Computed values

amorphous InGaZnO4 (cooled at 270 K/ps), O atom (bonded to 3 In and 1 Ga; 3.49 Å from the defect) at an O vacancy holding one H (charge -1; as H on metal; the missing O was bonded to 1 In, 1 Ga and 1 Zn; nearest metals Zn at 1.6 Å, In at 2.0 Å, Ga at 2.5 Å, Zn at 3.1 Å and Zn at 3.5 Å) | HSE06 on r²SCAN geometries (remark: such values missed their lab check; a learned potential made the glass; it may ionize in a larger cell; metals trap two of the electrons, and in HSE06 such forms are almost never as stable as charge +1; includes a lasting rearrangement of the glass) | ¹⁷O quadrupole coupling C_Q (eQV_zz/h) 3.56 MHz
amorphous phase of In-Ga-Zn-O with 1:2:1 cation stoichiometry, O atom (bonded to 3 In; to 4 In without the defect; 3.33 Å from the defect) at an O vacancy (charge 0; the missing O was bonded to 3 In and 1 Ga; nearest metals In at 1.3 Å, Ga at 2.0 Å, In at 2.4 Å, In at 2.5 Å and Zn at 3.1 Å) | LAK on r²SCAN geometries (remark: such values missed their lab check; a learned potential made the glass) | ¹⁷O quadrupole coupling C_Q (eQV_zz/h) 4.34 MHz
amorphous phase of In-Ga-Zn-O with 2:3:1 cation stoichiometry, O atom (bonded to 2 In, 1 Ga and 1 Zn; to 1 In, 1 Ga and 1 Zn without the defect; 3.42 Å from the defect) at an O vacancy holding one H (charge -1; as H on metal; the missing O was bonded to 1 In, 2 Ga and 1 Zn; nearest metals Zn at 1.5 Å, Ga at 1.8 Å, Ga at 2.1 Å, Zn at 2.6 Å and In at 3.6 Å) | LAK on r²SCAN geometries (remark: such values missed their lab check; a learned potential made the glass; metals trap two of the electrons, and in HSE06 such forms are almost never as stable as charge +1) | ¹⁷O quadrupole coupling C_Q (eQV_zz/h) 3.15 MHz
amorphous In-Ga-Zn oxide (In:Ga:Zn = 2:1:3), O atom (bonded to 1 In, 1 Ga and 1 Zn; 3.91 Å from the defect) at interstitial H (charge -1; as a hydroxyl; nearest metals Zn at 2.5 Å, Zn at 2.5 Å, Zn at 2.6 Å, In at 2.7 Å and In at 2.7 Å) | r2SCAN meta-GGA (remark: such values missed their lab check; a learned potential made the glass; metals trap two of the electrons, and in HSE06 such forms are almost never as stable as charge +1; includes a lasting rearrangement of the glass) | ¹⁷O quadrupole coupling C_Q (eQV_zz/h) 4.91 MHz | quadrupole asymmetry parameter η 0.49
amorphous gallium zinc oxide with an atomic Ga:Zn ratio of 1:2, O atom (bonded to 1 Ga and 2 Zn; 3.28 Å from the defect) at interstitial H (charge +1; as a hydroxyl; nearest metals Zn at 2.3 Å, Ga at 2.4 Å, Ga at 2.8 Å, Zn at 3.0 Å and Zn at 3.1 Å) | HSE06 on r²SCAN geometries (remark: such values missed their lab check; a learned potential made the glass; includes a lasting rearrangement of the glass) | ¹⁷O quadrupole coupling C_Q (eQV_zz/h) 5.43 MHz
amorphous indium zinc oxide with an atomic In:Zn ratio of 1:1, O atom (bonded to 1 In and 3 Zn; 3.29 Å from the defect) at interstitial H (charge +1; as a hydroxyl; nearest metals Zn at 2.2 Å, Zn at 2.3 Å, In at 2.4 Å, Zn at 2.8 Å and In at 2.9 Å) | r2SCAN meta-GGA (remark: such values missed their lab check; a learned potential made the glass) | ¹⁷O quadrupole coupling C_Q (eQV_zz/h) -2.22 MHz | quadrupole asymmetry parameter η 0.14
amorphous phase of In-Ga-Zn-O with 2:1:2 cation stoichiometry, O atom (bonded to 2 In and 1 Ga at 1.81 to 2.10 Å), defect-free, quenched sample 4 | r2SCAN meta-GGA (remark: such values missed their lab check; a learned potential made the glass) | ¹⁷O quadrupole coupling C_Q (eQV_zz/h) 5.29 MHz | quadrupole asymmetry parameter η 0.47
amorphous phase of In-Ga-Zn-O with 3:1:1 cation stoichiometry, O atom (bonded to 3 In and 1 Ga; 2.72 Å from the defect) at interstitial H (charge -1; as a hydroxyl; nearest metals Zn at 2.3 Å, Zn at 2.4 Å, Ga at 2.5 Å, Ga at 2.6 Å and In at 2.6 Å) | LAK on r²SCAN geometries (remark: such values missed their lab check; a learned potential made the glass; it may ionize in a larger cell; metals trap two of the electrons, and in HSE06 such forms are almost never as stable as charge +1; the sign means little, as η is near 1) | ¹⁷O quadrupole coupling C_Q (eQV_zz/h) -2.21 MHz
amorphous indium gallium oxide with an atomic In:Ga ratio of 3:1, O atom (bonded to 3 In and 1 Ga at 1.99 to 2.21 Å), defect-free, quenched sample 1 | HSE06 on r²SCAN geometries (remark: such values missed their lab check; a learned potential made the glass) | ¹⁷O quadrupole coupling C_Q (eQV_zz/h) -2.11 MHz
amorphous phase of In-Ga-Zn-O with 1:4:1 cation stoichiometry, O atom (bonded to 1 In and 2 Ga; 3.24 Å from the defect) at an O vacancy (charge 0; the missing O was bonded to 1 In and 2 Ga; nearest metals Ga at 1.3 Å, Ga at 1.7 Å, In at 2.5 Å, Ga at 3.1 Å and Ga at 3.4 Å) | r2SCAN meta-GGA (remark: such values missed their lab check; a learned potential made the glass) | ¹⁷O quadrupole coupling C_Q (eQV_zz/h) 4.78 MHz | quadrupole asymmetry parameter η 0.56
amorphous In-Ga-Zn oxide (In:Ga:Zn = 2:2:1), O atom (bonded to 2 Ga and 2 Zn at 1.89 to 2.17 Å), defect-free, quenched sample 6 | LAK on r²SCAN geometries (remark: such values missed their lab check; a learned potential made the glass) | ¹⁷O quadrupole coupling C_Q (eQV_zz/h) 3.97 MHz
amorphous phase of In-Ga-Zn-O with 1:3:6 cation stoichiometry, O atom (bonded to 2 In and 2 Zn; 3.22 Å from the defect) at an O vacancy holding one H (charge -1; as H on metal; the missing O was bonded to 2 In, 1 Ga and 1 Zn; nearest metals In at 2.0 Å, Zn at 2.0 Å, Ga at 2.5 Å, In at 2.6 Å and Zn at 3.1 Å) | HSE06 on r²SCAN geometries (remark: such values missed their lab check; a learned potential made the glass; the structure isn't a minimum in HSE06; metals trap two of the electrons, and in HSE06 such forms are almost never as stable as charge +1; includes a lasting rearrangement of the glass) | ¹⁷O quadrupole coupling C_Q (eQV_zz/h) -0.74 MHz
amorphous indium zinc oxide with an atomic In:Zn ratio of 5:1, O atom (bonded to 4 In at 2.09 to 2.39 Å), defect-free, quenched sample 2 | r²SCAN with semicore states (remark: such values missed their lab check; a learned potential made the glass) | ¹⁷O quadrupole coupling C_Q (eQV_zz/h) -1.03 MHz
amorphous phase of In-Ga-Zn-O with 2:1:1 cation stoichiometry, O atom (bonded to 3 In and 1 Ga; 2.75 Å from the defect) at an O vacancy holding one H (charge +1; as H on metal; the missing O was bonded to 1 In and 2 Ga; nearest metals Ga at 1.8 Å, In at 2.0 Å, Ga at 2.7 Å, Zn at 3.2 Å and In at 3.3 Å) | LAK on r²SCAN geometries (remark: such values missed their lab check; a learned potential made the glass) | ¹⁷O quadrupole coupling C_Q (eQV_zz/h) -1.79 MHz
amorphous phase of In-Ga-Zn-O with 4:1:1 cation stoichiometry, O atom (bonded to 3 In and 1 Ga; 2.52 Å from the defect) at interstitial H (charge -1; as H on metal; nearest metals Zn at 1.8 Å, In at 1.8 Å, In at 2.8 Å, Ga at 2.9 Å and In at 3.0 Å) | LAK on r²SCAN geometries (remark: such values missed their lab check; a learned potential made the glass; usually not the lowest form at this charge) | ¹⁷O quadrupole coupling C_Q (eQV_zz/h) -1.56 MHz
amorphous phase of In-Ga-Zn-O with 10:1:1 cation stoichiometry, O atom (bonded to 4 In; 2.69 Å from the defect) at an O vacancy holding two H (charge +2; as one H on metal and a hydroxyl; the missing O was bonded to 4 In; nearest metals In at 2.1 Å, In at 2.2 Å, In at 2.3 Å, In at 2.3 Å and In at 3.4 Å) | LAK on r²SCAN geometries (remark: such values missed their lab check; a learned potential made the glass; the sign means little, as η is near 1) | ¹⁷O quadrupole coupling C_Q (eQV_zz/h) -1.38 MHz
amorphous indium gallium oxide with an atomic In:Ga ratio of 1:5, O atom (bonded to 2 Ga; to 3 Ga without the defect; 1.85 Å from the defect) at an O vacancy (charge +2; the missing O was bonded to 3 Ga; nearest metals Ga at 2.1 Å, Ga at 2.6 Å, Ga at 2.7 Å, Ga at 3.1 Å and Ga at 3.4 Å) | LAK on r²SCAN geometries (remark: such values missed their lab check; a learned potential made the glass; includes a lasting rearrangement of the glass) | ¹⁷O quadrupole coupling C_Q (eQV_zz/h) -6.64 MHz
amorphous phase of In-Ga-Zn-O with 1:3:2 cation stoichiometry, O atom (bonded to 2 Ga and 2 Zn at 1.89 to 2.16 Å), defect-free, quenched sample 2 | r²SCAN with semicore states (remark: such values missed their lab check; a learned potential made the glass) | ¹⁷O quadrupole coupling C_Q (eQV_zz/h) 3.87 MHz
am-In2O3, O atom (bonded to 4 In; 3.33 Å from the defect) at interstitial H (charge -1; as H on metal; nearest metals In at 1.7 Å, In at 2.0 Å, In at 3.0 Å, In at 3.1 Å and In at 3.1 Å) | r2SCAN meta-GGA (remark: such values missed their lab check; a learned potential made the glass; usually not the lowest form at this charge; includes a lasting rearrangement of the glass) | ¹⁷O quadrupole coupling C_Q (eQV_zz/h) -3.57 MHz | quadrupole asymmetry parameter η 0.63
amorphous indium zinc oxide with an atomic In:Zn ratio of 2:1, O atom (bonded to 4 In; 2.82 Å from the defect) at interstitial H (charge -1; as a hydroxyl; nearest metals Zn at 2.5 Å, Zn at 2.6 Å, In at 2.6 Å, In at 2.6 Å and In at 2.8 Å) | r2SCAN meta-GGA (remark: such values missed their lab check; a learned potential made the glass; it may ionize in a larger cell; metals trap two of the electrons, and in HSE06 such forms are almost never as stable as charge +1; includes a lasting rearrangement of the glass) | ¹⁷O quadrupole coupling C_Q (eQV_zz/h) 1.82 MHz | quadrupole asymmetry parameter η 0.82
amorphous In-Zn oxide (In:Zn = 1:3), O atom (bonded to 4 Zn; 3.21 Å from the defect) at interstitial H (charge +1; as a hydroxyl; nearest metals Zn at 2.1 Å, Zn at 2.4 Å, In at 2.6 Å, In at 2.7 Å and Zn at 2.7 Å) | LAK on r²SCAN geometries (remark: such values missed their lab check; a learned potential made the glass; includes a lasting rearrangement of the glass) | ¹⁷O quadrupole coupling C_Q (eQV_zz/h) 3.85 MHz
amorphous gallium zinc oxide with an atomic Ga:Zn ratio of 1:5, O atom (bonded to 1 Ga and 2 Zn; 3.89 Å from the defect) at interstitial H (charge -1; as a hydroxyl; nearest metals Zn at 2.5 Å, Zn at 2.5 Å, Zn at 2.6 Å, Zn at 2.6 Å and Zn at 3.1 Å) | r2SCAN meta-GGA (remark: such values missed their lab check; a learned potential made the glass; metals trap two of the electrons, and in HSE06 such forms are almost never as stable as charge +1; includes a lasting rearrangement of the glass) | ¹⁷O quadrupole coupling C_Q (eQV_zz/h) 5.04 MHz | quadrupole asymmetry parameter η 0.34
amorphous phase of In-Ga-Zn-O with 4:2:3 cation stoichiometry, O atom (of a hydroxyl; neighbours Ga at 1.97 Å (which has 4 O), Zn at 1.97 Å (4 O), In at 2.33 Å (6 O); H at 0.977 Å; 0.98 Å from the defect) at interstitial H (charge -1; as a hydroxyl; nearest metals Ga at 2.4 Å, Zn at 2.5 Å, Ga at 2.8 Å, Ga at 2.9 Å and In at 3.0 Å) | HSE06 on r²SCAN geometries (remark: such values missed their lab check; a learned potential made the glass; it may ionize in a larger cell; metals trap two of the electrons, and in HSE06 such forms are almost never as stable as charge +1; includes a lasting rearrangement of the glass) | ¹⁷O quadrupole coupling C_Q (eQV_zz/h) -6.12 MHz | quadrupole asymmetry parameter η 0.61
amorphous phase of In-Ga-Zn-O with 1:1:2 cation stoichiometry, O atom (bonded to 1 Ga and 2 Zn; 3.34 Å from the defect) at an O vacancy holding two H (charge +2; as one H on metal and a hydroxyl; the missing O was bonded to 2 In and 2 Zn; nearest metals Zn at 1.8 Å, In at 2.1 Å, In at 2.4 Å, Zn at 3.0 Å and Ga at 3.4 Å) | r2SCAN meta-GGA (remark: such values missed their lab check; a learned potential made the glass) | ¹⁷O quadrupole coupling C_Q (eQV_zz/h) 4.01 MHz | quadrupole asymmetry parameter η 0.50